Within r2SCAN on HSE06 geometries, the complex formed by a N substitutional on O and a N substitutional on O in zircon-type ZrSiO4 (charge -1, spin 1/2, about C1 symmetry, nucleus: O with 1 Si at 1.63 Å and 2 Zr at 2.13 to 2.26 Å, 2.81 Å from the atom with the most spin) (remark: this charge is never the stable one; in a test radical the isotropic part was over 25% off the all-electron value) is found to have an isotropic hyperfine interaction with the oxygen-17 nucleus of -4.08 MHz and an anisotropic ¹⁷O hyperfine coupling constant b (A∥ = a + 2b) of -3.12 MHz.

A Ti substitutional on Ge in ordered GeSe0.25S0.75 [P-1] (chemically ordered alloy, 2i site, 3 S neighbors, mean bond length 2.44 Å) was studied in r2SCAN+rVV10, where its dNN(Ti–S) at q = +2 equals 2.27 Å, its off-center displacement of Ti (charge state +2) equals 0.74 Å, its dNN(Ti–S) at q = +1 equals 2.39 Å, its off-center displacement of Ti (charge state +1) equals 0.61 Å, its dNN(Ti–S) at q = 0 equals 2.45 Å and its off-center displacement of Ti (charge state 0) equals 0.67 Å.

An ordered monolayer of the alcohol C8H18O (R-OH → RO* + H*, R = octyl, H* on a surface anion) on clean (1-102) facet of α-phase Al2O3 (areal density 2.74 nm⁻², 2-molecule supercell) was studied in rev-vdW-DF2 (remark: this kind of calculation missed its lab check; such tilts were far too large), where its mean chain tilt from the substrate normal equals 63 degrees.

Within HSE06 on r2SCAN geometries, an O atom (bonded to 3 Ga; 3.65 Å from the defect) at interstitial H (charge -1; as a hydroxyl; nearest metals Ga at 2.5 Å, Ga at 2.6 Å, In at 2.7 Å, In at 3.2 Å and Ga at 3.2 Å) in amorphous In-Ga-O with In:Ga = 1:2 (remark: such values missed their lab check; a learned potential made the glass; metals trap two of the electrons, and in HSE06 such forms are almost never as stable as charge +1) is found to have a nuclear quadrupole coupling constant C_Q of ¹⁷O of 5.06 MHz.

Within HSE, V_O near the a-HfO2/a-In2O3 interface (distance to interface 1 = 1.0 Å, in a-HfO2, nearest neighbors 3 × Hf, 1 × In) (remark: one site in one model; one charge is only metastable; not converged with the cell's size; a lower structure may be missing; this method missed its lab check) is found to have an E(+2/+1) − EV, with EV of amorphous In2O3 of 3.12 eV, a separation between the amorphous In2O3 conduction-band edge and the +2/+1 trap level, EC − Et of -1.08 eV, an E(+2/+1) − EV, with EV of amorphous HfO2 of 3.41 eV, a separation between the amorphous HfO2 conduction-band edge and the +2/+1 trap level, EC − Et of 2.14 eV, an E(+2/0) − EV, with EV of amorphous In2O3 of 3.00 eV and a separation between the amorphous In2O3 conduction-band edge and the +2/0 trap level, EC − Et of -0.97 eV.

Within PBEsol on r2SCAN geometries, Be at an interstitial site in TiN [Fm-3m] (remark: not checked against measurements) is found to have a solution energy of Be relative to bulk Be of 3.76 eV.

An O atom (bonded to 1 In, 1 Ga and 2 Zn; 2.82 Å from the defect) at interstitial H (charge +1; as a hydroxyl; nearest metals Zn at 2.4 Å, Ga at 2.5 Å, Zn at 2.5 Å, In at 2.9 Å and In at 3.1 Å) in amorphous In-Ga-Zn oxide (In:Ga:Zn = 3:2:1) was studied in r²SCAN (remark: not checked against measurements; a learned potential made the glass; without the cell's charged background, about 0.2 eV higher per unit of positive charge; with the core hole its sign may differ), where its initial-state ΔBE(O 1s) vs. the O mean in the defect-free film equals 0.27 eV and its O 1s binding energy shift in the initial-state approximation, relative to the same atom without the defect equals 0.40 eV.

Within PBEsol on HSE06 geometries, a S substitutional on O in monoclinic ZrO2 [P21/c] (charge -1, spin 1/2, on the O site with 3 Zr at a mean 2.09 Å, about C1 symmetry, nucleus: Zr with 6 O at 2.15 to 2.29 Å and 1 S at 2.42 Å, with the most spin) (remark: hardly checked against measurements for such a metal; much of the isotropic part may be the PAW potential's error; the isotropic part is numerically unsure by about 3 MHz; the orbital term is left out, and may be large; the isotropic part lacks core polarization) is found to have an a_iso(⁹¹Zr) of 34.9 MHz.

Within r²SCAN, (111) cleavage through a layer of substitutional Ni on Ir sites in Ir [Fm-3m] (nickel sheet concentration 3.91/nm², equivalent to 1 in every 4 primitive planar cells, neutral supercell, split at an interlayer distance of 2.22 Å) (remark: not checked against measurements; r2SCAN probably overstates the clean faces' magnetism) is found to have an energy per unit cross-sectional area to cleave into two relaxed surfaces of 5.07 J m⁻².

The removal of one surface atom as SiO(g) on Si0.5Ge0.5(100)-p(2×2) buckled dimers + 13.1 O/nm² (adsorbed on the bare surface) (1.23 nm^2 surface supercell) was studied in HSE06//r2SCAN+rVV10 (remark: not checked against measurements; a rebuilt layer, which a real surface needn't reach; an upper bound; one random arrangement of the alloy), where its energy required for removal at the least strongly held site found, any ligands being taken from the surface equals 5.08 eV.

A P substitutional on Al in 2H-AlN (net spin moment: 1 μB for charge +1, 0 μB for charge 0, metastable defect configuration for charge +1) was studied in r²SCAN (remark: one charge is never the lowest (negative U); such values missed their lab check), where its relaxation energy in charge state +1, from the equilibrium geometry of charge state 0 equals 1.37 eV, its Huang–Rhys factor for lattice relaxation after the charge-state change 0 → +1, evaluated in charge state +1 equals 30, its effective phonon energy at charge +1, +1/0 configuration coordinate equals 41 meV, its relaxation energy in charge state 0, from the equilibrium geometry of charge state +1 equals 1.68 eV, its Huang–Rhys factor for lattice relaxation after the charge-state change +1 → 0, evaluated in charge state 0 equals 27 and its effective phonon energy at charge 0, +1/0 configuration coordinate equals 58 meV.

Within rev-vdW-DF2, Mo(C6H6)2 adsorbed on tetragonal MoSi2(110) with mixed Mo/Si termination (remark: this method missed its lab check) is found to have an adsorption energy E_ads (negative = bound) of -0.92 eV and a reaction energy of formation from solid molybdenum, gaseous CH4 and gaseous H2 of 13.27 eV.